formula & space group & system & method & remark & result \\
\hline
amorphous In-Ga-Zn-O (In:Ga:Zn = 1:4:1) & - & O atom (bonded to 1 Ga and 2 Zn; 1.63 Å from the defect) at an O vacancy with one H 2.5 Å away (charge +1; as H on metal; the missing O was bonded to 3 Ga; the metals nearest to the vacant site are Ga at 1.8 Å, Ga at 2.2 Å, Ga at 2.3 Å, Zn at 2.8 Å and Ga at 3.1 Å) & HSE06 on r²SCAN geometries & such values missed their lab check; a learned potential made the glass & nuclear quadrupole coupling constant C_Q of ¹⁷O 5.05 MHz \\
fluorinated monoclinic HfO2(-111), with 18.3 F per nm² & - & surface Hf atom (bonded to 4 F and 4 O; 2.2 Å below the adsorbate-free surface's top heavy atom) beside intact adsorbed SiH3(NiPr2), coverage 0.76 per nm² & PBEsol ΔSCF on r²SCAN+rVV10 geometries & its lab check passed, but had no case like this; the surface is metastable, as it has a lower form; its calibration, in a metal, may not carry over; a bond of the surface opens; less sure, as electrons probably drifted into a level that the hole pulls down; less sure for a transition metal in a compound & Hf 4f7/2 binding energy (referenced to the vacuum level of the adsorbate-free surface, calibrated to one measured line) 24.35 eV \\
amorphous form of Ga$_2$O$_3$ & - & Ga atom (bonded to 5 O; 3.19 Å from the defect) at an O vacancy holding one H (charge +1; as H on metal; the missing O was bonded to 3 Ga; nearest metals Ga at 1.9 Å, Ga at 2.1 Å, Ga at 2.1 Å, Ga at 3.0 Å and Ga at 3.2 Å) & DFT (r2SCAN) & such values missed their lab check; a learned potential made the glass & NQCC C_Q for Ga-71 17.0 MHz; EFG tensor asymmetry 0.18 \\
α-cristobalite SiO2(101) with 4.9 single silanols per nm² & - & band of the C-C stretch of CH2 bonded to two C (mixed with the rock of CH2 bonded to two C; wag of CH2 bonded to two C; the highest in wavenumber of 4 such; one mode per cell) at the reacting site after the step O-H* + Ir(EtCp)(cod) → O-Ir(cod)* + EtCpH (cod = 1,5-cyclooctadiene), 1.6 nm² cell & DFT (PBEsol) & not checked against measurements; another conformer than in r2SCAN+rVV10; the product may have lower forms; rough, from few k-points & absolute IR intensity A per cell (E ∥ surface, both directions summed) 1.9 km/mol \\
SnS$_2$ (tin(IV) sulfide) & No. 164 & 1T, uniaxial stress, tensile along [2$\bar{1}$$\bar{1}$0], other stress components fully relaxed & r²SCAN+rVV10 & - & gap between the layers (at 0% tensile strain) 3.029 Å; gap between the layers (at 1% tensile strain) 3.023 Å; gap between the layers (at 2.5% tensile strain) 3.008 Å; gap between the layers (at 5% tensile strain) 2.972 Å; gap between the layers (at 7.5% tensile strain) 2.938 Å; gap between the layers (at 10% tensile strain) 2.902 Å \\
zinc-blende ZnS & - & S vacancy paired with an interstitial H atom (V$_{S}$–H$_{i}$), charge +1, C2v symmetry, local vibrational mode: the highest of 3, an asymmetric Zn-H-Zn stretch & RPBE at r²SCAN's lattice & rough, as the stretch pulls hard on its neighbours & vibrational wavenumber in the harmonic approximation using a cell with 64 sites and a single k point 1158 1/cm \\
protonolysis channel of the gas-phase ZrF$_4$ + CH$_3$CH(CH$_3$)OH reaction leading to Zr(CH$_3$CH(CH$_3$)O)F$_3$ + HF & - & - & transition-state theory with Eckart tunneling on r²SCAN-D4//ωB97X-D3(BJ) & the same calculation in ωB97M-V missed its lab check on rates; overstated, as the saddle lies below the reactants & log10 of the high-pressure-limit rate constant (cm³ molecule⁻¹ s⁻¹) at 100 °C -14.2; log10 of the high-pressure-limit rate constant (cm³ molecule⁻¹ s⁻¹) at 200 °C -13.8; log10 of the high-pressure-limit rate constant (cm³ molecule⁻¹ s⁻¹) at 300 °C -13.9; log10 of the high-pressure-limit rate constant (cm³ molecule⁻¹ s⁻¹) at 400 °C -14.1 \\
anatase TiO2 (I41/amd) with Cl on 0.781% of the O sites (4.6×10²⁰ cm⁻³) & - & periodic array of neutral dopants, at the undoped r2SCAN lattice, site symmetry m, no spin-orbit coupling & TASK on r²SCAN geometries & not checked against measurements; another form is close in energy, and other methods may prefer it & Fermi velocity relative to that of the undoped band, corrected for supercell zone folding 0.96; band-unfolding weight on the Fermi surface 96 %; site-projected band weight on Cl (Fermi surface) 0.0 %; fraction of the band on the replaced host atom prior to doping, at the Fermi surface 0.0 % \\
amorphous In-Ga-Zn-O (In:Ga:Zn = 1:3:2) & - & Ga atom (with a share of the trapped electrons; neighbours O at 1.84, 1.90 and 2.18 Å; H at 1.84 Å; nearest metal Ga at 2.38 Å; 1.49 Å from the defect) at an O vacancy holding one H (charge -1; as H on metal; the missing O was bonded to 2 Ga and 1 Zn; nearest metals Ga at 1.5 Å, Ga at 1.7 Å, Zn at 2.3 Å, Ga at 3.2 Å and Ga at 3.3 Å) & HSE06 ΔSCF on r²SCAN geometries & not checked against measurements; a learned potential made the glass; metals trap two of the electrons, and in HSE06 such forms are almost never as stable as charge +1; without the cell's charged background, about 0.2 eV higher per unit of positive charge & XPS chemical shift ΔE$_b$ of the Ga 2p level relative to its mean in the defect-free film -0.59 eV \\
SiHI adsorbed on Si-terminated HfSi(210) (axes b < c < a) & - & - & optB88-vdW//rev-vdW-DF2 & the same calculation in rev-vdW-DF2 missed its lab check & formation energy E$_f$ with respect to gaseous SiH$_4$, HI and H$_2$ -1.97 eV \\
hydrogen interstitial defect in a-In-W-O, In/W = 5/1 & - & averaged across sites & hybrid DFT (HSE06) & a learned potential made the glass; not checked against measurements; in r2SCAN it would probably ionise first at some sites & minimum barrier for a single hop converting M–H to hydroxyl, q = -1 1.00 eV; smallest activation energy for an elementary H jump between metal cations, charge state -1 0.65 eV \\
TiN(111) with a complete O monolayer at the would-be N positions and 1/3 ML of H bound to O & - & C atom (in C11H24HfN3, which has no bond to the surface; bonded to 3 H and N; one of 6 alike) of reacted HfCp(NMe2)3 (turned into C11H24HfN3 (with H from the slab, with no bond to the surface)), surface coverage 0.62 nm⁻² & PBEsol ΔSCF on r²SCAN+rVV10 geometries & not checked against measurements; an idealized termination; other products may be lower; the hole is probably overscreened in this small cell; a charge-transfer final state, so the main line may lie higher & ΔBE(C 1s) vs. C bonded to 3 H and N in HfCp(NMe2)3(g) (adsorbate-free surface work function added) -0.05 eV \\
adsorbate-free wurtzite-type ZnO(10$\bar{1}$0) & - & C atom (in C2H5Zn; bonded to 3 H and C) of the adsorbed product of the step ZnEt2 → ZnEt* + Et*, surface coverage 0.75 nm⁻² & PBEsol ΔSCF on r²SCAN+rVV10 geometries & its lab check passed, but had no case like this; the product may have lower forms & C 1s binding energy (referenced to the vacuum level of the adsorbate-free surface, calibrated to one measured line) 290.01 eV \\
Nb$_2$N (niobium subnitride) & No. 162 & Mg impurity, chemical-potential range limited by precipitation of the pure elements or by vacancies forming spontaneously, without other compounds as competing phases & PBEsol on r²SCAN geometries & not checked against measurements & Q$_{int}$ (equilibrium, Nb-rich, from the most stable site) 6.69 eV; Q$_{int}$ (equilibrium, N-rich, from the most stable site) 8.29 eV \\
aqueous-phase water attack that breaks the Si-O bond of the Si oxynitride model cluster Si(OH)$_3$-OSi(NH$_2$)$_3$ & - & associative pathway in pure water, 3 extra explicit H2O & ωB97M-V/SMD//B3LYP-D4 & this method missed its lab check & ΔG‡ at 25 °C (maximum rise in G from the reactants or any prior minimum) 77.2 kJ/mol; lg(k/s⁻¹) per bond from Eyring theory in pure H2O at 25 °C -0.7 \\
HfZrO4 & Cmmm & interstitial As & DD-RSH-CAM & a lower state may be missing; a charge may not be stable; the carriers may be the host's own; this method missed its lab check & E$_c$ − ε(4-/5-) 0.71 eV \\
tetragonal (P42/nmc) Hf0.5Zr0.5O2 with Al on 3.12% of the cation sites and P on 3.12% of the cation sites & - & stress-free, one quasi-random Hf15Zr15AlPO64 cell & DFT (r2SCAN) & not checked against measurements; the tetragonal cell is distorted, and is tetragonal only on average & smallest pseudocubic lattice constant 5.067 Å; intermediate pseudocubic lattice parameter 5.067 Å; longest pseudocubic lattice constant 5.216 Å \\
bare Ge(100), with buckled dimers (p(2×2)) & - & reaction SiH(NMe2)3 → SiH(NMe2)2* + NMe2* (dissociative adsorption), A = 1.28 nm² per surface cell & HSE06-D3(BJ)//r²SCAN+rVV10 & not checked against measurements & ΔE$_{ads}$ before reaction (negative if bound) -1.64 eV; energy of reaction, from isolated reactants to product -1.44 eV; reaction energy at the most stable site found, from separated reactants to product -1.76 eV \\
InGaZnO4 & P2/m & Li on Zn's site next to W on In's site, Ga and Zn ordered in rows, charge 0, spin 1, on the In site with 6 O at a mean 2.19 Å, about C1 symmetry & hybrid DFT (HSE06) & sensitive to the k-mesh & spin population summed over all Ga atoms 0.01 electrons; spin population summed over all In atoms 0.07 electrons; spin population summed over all Li atoms 0.00 electrons; spin population summed over all O atoms 0.38 electrons; spin population summed over all W atoms 1.53 electrons; spin population summed over all Zn atoms 0.01 electrons \\
amorphous oxide of In and Ga in the atomic ratio 2:1 & - & O atom (bonded to 2 In and 2 Ga; 3.58 Å from the defect) at an O vacancy holding two H (charge +2; as one H on metal and a hydroxyl; the missing O was bonded to 4 In; nearest metals In at 2.1 Å, In at 2.2 Å, In at 2.5 Å, In at 2.6 Å and Ga at 3.6 Å) & LAK on r²SCAN geometries & such values missed their lab check; a learned potential made the glass & nuclear quadrupole coupling constant C_Q of ¹⁷O -2.94 MHz \\
Co (cobalt metal) & No. 225 & In solute atom at the (111) surface, vicinal (332) face without reconstruction, 11.3 Å terraces separated by close-packed B ledges (triangular microfacets), one In solute per 7.3 Å of ledge, replacing an outermost-layer Co atom at the centre of the terrace & DFT (PBEsol) & - & atomic magnetic moment of indium 0.1 μ_B \\
wurtzite gallium(III) nitride & No. 186 & Zn atom occupying a Ga lattice site paired with a Ga vacancy (Zn$_{Ga}$–V$_{Ga}$), total magnetic moment 2 μB for q = -2 and 1 μB for q = -3, metastable configuration at q = -3 & HISS + one-dimensional multiphonon theory with HSE06 coupling & the pair isn't bound at some charges; such values missed their lab check badly, and real capture can be far faster & electron-capture cross section of the -2 charge state at room temperature, direct multiphonon process 1.1e-21 cm² \\
clean (111) surface of platinum & - & Cl atom (bonded to 3 Pt of the surface) of the adsorbed product of the step TaCl5 → TaCl4* + Cl*, surface coverage 0.94 nm⁻² & RPBE ΔSCF on r²SCAN+rVV10 geometries & not checked against measurements; the program warned about the relaxation's electronic state; the product may have lower forms & ΔE$_B$(Cl 2p3/2) + Φ(adsorbate-free surface), relative to the average over 5 Cl bonded to Ta in gaseous TaCl$_5$ -1.84 eV \\
cubic boron monophosphide & - & Bi atom occupying a B lattice site (Bi$_{B}$), growth conditions chosen to minimise the dopant's formation energy, chemical potentials of 0 eV (Bi) and -0.96 eV (B) referenced to the elements & r²SCAN with HSE06 band edges & not converged with the cell's size; not checked against measurements & formation energy at the VBM for charge state +1 5.85 eV; formation energy at the VBM for charge state 0 7.18 eV; formation energy with the Fermi level at midgap 6.83 eV \\
F diffusion along the Σ5 (210)[001] symmetric tilt grain boundary in bcc W & - & - & DFT (r2SCAN) & this method missed its lab check & energy barrier for interstitial fluorine migration parallel to [001] 0.62 eV; energy barrier for interstitial fluorine migration parallel to [1$\bar{2}$0] 2.10 eV \\
extra Bi atom in porous OSG (SiCOH) with CH3:Si = 2:3 & - & E$_F$ − E$_{VBM}$ = E$_g$/2 & DFT (r2SCAN) & not checked against measurements; the glass is a bond-switching model & q of the most stable charge state 0.00 e \\
amorphous In-Ga-Zn-O (In:Ga:Zn = 2:1:3) & - & Zn atom (bonded to 5 O; 2.74 Å from the defect) at interstitial H (charge -1; as a hydroxyl; nearest metals Zn at 2.2 Å, In at 2.4 Å, In at 2.6 Å, Zn at 2.7 Å and Zn at 2.8 Å) & HSE06 on r²SCAN geometries & such values missed their lab check; a learned potential made the glass; it may ionize in a larger cell; metals trap two of the electrons, and in HSE06 such forms are almost never as stable as charge +1 & C_Q (e²qQ/h) of ⁶⁷Zn 12.7 MHz \\
initially bare Cu(110), then modified (added N: 5.6 per nm²) & - & recoil ejection of N from the surface, kick along the outward normal to the N atom, which has 4 N-Cu bonds to the surface and is outermost, 0.72 nm² cell at 0 K & r²SCAN molecular dynamics & this method missed its lab check on differences between elements' cohesive energies & minimum recoil kinetic energy needed to escape the surface 5.60 eV; ratio of threshold recoil energy to frozen-atom removal energy 1.07 \\
otherwise H-covered AlN(0001) & - & reaction SiH2Cl2(g) + NH2* → NH(SiH2Cl)* + HCl(g) (exchange with a surface group; the molecule's Si atom gives one of its own H atoms to the leaving group, and takes the surface's) at a surface Al atom, H on three top atoms in four, a neighbouring Al bears H, 1.00 nm² cell & r²SCAN+rVV10 & the surface rearranged as it relaxed & ZPE(separated products) − ZPE(separated reactants) -0.14 eV \\
Cu$_3$Sn & No. 59 & Strukturbericht D0_a, b < c < a setting, stretched along [100] under uniaxial stress & RPBE & the same calculation in r2SCAN missed its lab check & ideal strength in tension (first peak of the true stress vs. strain curve) 4.92 GPa \\
gaseous Mo(C4H6)(CO)2 & - & name: (butadiene)dicarbonylmolybdenum & G0W0@ωB97X-D3(BJ)//ωB97X-D3(BJ) & not checked against measurements & BE of occupied level 1 (levels counted from the highest, degeneracies grouped) 7.3 eV; BE of occupied level 2 (levels counted from the highest, degeneracies grouped) 7.5 eV; BE of occupied level 3 (levels counted from the highest, degeneracies grouped) 8.3 eV; BE of occupied level 4 (levels counted from the highest, degeneracies grouped) 10.1 eV; BE of occupied level 5 (levels counted from the highest, degeneracies grouped) 11.7 eV; BE of occupied level 6 (levels counted from the highest, degeneracies grouped) 13.2 eV \\
molybdenum substituted for silicon at the (131) twin boundary in C54-structured TiSi$_2$ & - & A = 0.73 nm² per solute, unit cell set with c > b > a & DFT (PBEsol) & not checked against measurements & solute-induced change in the work of separation per solute atom in the Rice-Wang model, solute staying where cleavage leaves it (negative = embrittling) 0.29 eV \\